First-principles data

[r2SCAN on HSE06 geometries] rutile SnO2 (P42/mnm, No. 136), Sb replacing Sn neighboring the Sn vacancy, charge -2, spin 1/2, about C1 symmetry, nucleus: Sn with 6 O at 1.94 to 2.10 Å, 4.73 Å from the atom with the most spin (remark: not fully relaxed; the isotropic part lacks core polarization): ¹¹⁹Sn isotropic hyperfine parameter = 21.2 MHz, anisotropic ¹¹⁹Sn hyperfine coupling constant b (A∥ = a + 2b) = -1.93 MHz
[LAK on r2SCAN geometries] amorphous indium zinc oxide with an atomic In:Zn ratio of 5:1, In atom (neighbours O at 2.09, 2.15, 2.15, 2.19, 2.20 and 2.22 Å; nearest metal In at 3.07 Å; 2.77 Å from the defect) at interstitial H (charge +1; as a hydroxyl; nearest metals In at 2.6 Å, In at 2.6 Å, In at 2.6 Å, In at 2.8 Å and Zn at 2.8 Å) (remark: such values missed their lab check, which had only other elements; a learned potential made the glass; includes a lasting rearrangement of the glass): ¹¹⁵In nuclear quadrupole coupling constant (C_Q) = -125 MHz, asymmetry parameter η of the electric field gradient tensor = 0.61
[DD-RSH-CAM] 3R-MoS2, Pb replacing Mo (remark: spin-orbit coupling matters here, and is left out): acceptor level (0/-) above Ev = 0.29 eV, acceptor level (0/-) below Ec = 1.03 eV, double acceptor level (-/2-) above Ev = 0.76 eV, double acceptor level (-/2-) below Ec = 0.56 eV
[r2SCAN+rVV10 on rescaled PBEsol geometries] Ir (Fm-3m, No. 225), [1-12]-oriented step edge on the (110) face, unreconstructed, one layer high, from the vicinal (7 5 -1) surface with terraces 6.6 Å wide (remark: this method missed its lab check): formation energy per step-edge period = 258 meV, ledge energy per unit length = 54.8 meV/Å
[r2SCAN on HSE06 geometries] β-Ga2O3 (C2/m), Ca on Ga's site next to Cl on O's site, charge +1, spin 1/2, on the O site with 3 Ga at a mean 1.91 Å and the Ga site with 6 O at a mean 2.00 Å, about C1 symmetry, nucleus: Ga with 6 O at 1.92 to 2.07 Å, 2.07 Å from the atom with the most spin (remark: the isotropic part lacks core polarization; in a test radical the isotropic part was over 25% off the all-electron value): ⁶⁹Ga isotropic hyperfine coupling = -46.4 MHz, b(⁶⁹Ga) (axial hf term, A∥ = a + 2b) = -0.68 MHz
[rev-vdW-DF2] elementary step SiH2I2(ads) → SiHI2(ads) + H(ads) on CO-precovered (5.7 nm⁻²) δ-Ni2Si(100) with Ni termination, indexed in the b < a < c setting, 1.05 nm² cell (remark: not checked against measurements; the layer rearranges into a higher form than its reference, and a lower one may exist; it may split as it lands): reaction energy for separately adsorbed reactants and products = -0.29 eV
[r2SCAN on HSE06 geometries] BN (F-43m, No. 216), Mg replacing B neighboring the B vacancy, charge -1, spin 1/2, about C1 symmetry, nucleus: N with 3 B at 1.48 to 1.51 Å, 2.8 Å from the atom with the most spin (remark: the ground state is unsure; in a test radical the isotropic part was over 25% off the all-electron value): ¹⁴N Fermi contact hyperfine constant = 28.1 MHz, ¹⁴N anisotropic hyperfine constant b (A∥ = a + 2b) = 12.1 MHz
[r²SCAN] amorphous gallium zinc oxide with an atomic Ga:Zn ratio of 5:1, O atom (bonded to 3 Ga; 3.95 Å from the defect) at interstitial H (charge +1; as a hydroxyl; nearest metals Ga at 2.4 Å, Zn at 2.5 Å, Ga at 3.0 Å, Ga at 3.1 Å and Ga at 3.2 Å) (remark: such values missed their lab check; a learned potential made the glass): electric quadrupole coupling constant C_Q of the O-17 nucleus = 5.33 MHz, asymmetry parameter η of the electric field gradient tensor = 0.33
[ωB97M-V//ωB97X-D3(BJ)] gas-phase silylation Ni(CH2CHCH2)Cp + SiHCl3 → Ni(SiCl3)Cp + CH3CHCH2: ratio of the Eckart tunneling-corrected to the uncorrected rate constant at 100 °C (highest TS, singlet pathway) = 1.5, ratio of the Eckart tunneling-corrected to the uncorrected rate constant at 200 °C (highest TS, singlet pathway) = 1.3, ratio of the Eckart tunneling-corrected to the uncorrected rate constant at 300 °C (highest TS, singlet pathway) = 1.2, ratio of the Eckart tunneling-corrected to the uncorrected rate constant at 400 °C (highest TS, singlet pathway) = 1.1
[GGA-PBEsol] layer-ordered wurtzite AlN with dopants filling adjoining basal planes in succession (Mg on 25% and Hf on 25% of all cation sites), stress-free, Al24Mg12Hf12N48 cell, single domain (remark: not checked against measurements): piezoelectric tensor element e33 = 1.55 C m⁻², piezoelectric tensor element e31 = -0.50 C m⁻², piezoelectric tensor element e15 = -0.42 C m⁻², piezoelectric modulus e31,f of a laterally clamped film = -1.31 C m⁻²
[GGA-PBEsol] HfO2 (polar orthorhombic, Pca2_1) co-doped with Al on 6.25% and Gd on 6.25% of cation sites, with charge-compensating vacancies on 3.12% of the O sublattice, stress-free, one quasi-random Hf28Al2Gd2O62 cell, single domain, axis 1 the long one and 3 along the polarization as counted from fluorite (remark: not checked against measurements; the polar phase is strongly distorted; functionals disagree widely): thin-film piezoelectric coefficient d33,f along c, substrate-clamped = -9.37 pm/V
[HSE06 on r2SCAN geometries] amorphous In-Ga-Zn oxide (In:Ga:Zn = 3:1:1), O atom (bonded to 4 In; 2.68 Å from the defect) at an O vacancy with one H 2.7 Å away (charge -1; as H on metal; the missing O was bonded to 4 In; the metals nearest to the vacant site are In at 1.9 Å, In at 2.3 Å, In at 2.6 Å, In at 2.7 Å and In at 2.8 Å) (remark: such values missed their lab check; a learned potential made the glass; it may ionize in a larger cell; metals trap two of the electrons, and in HSE06 such forms are almost never as stable as charge +1): electric quadrupole coupling constant C_Q of the O-17 nucleus = 3.31 MHz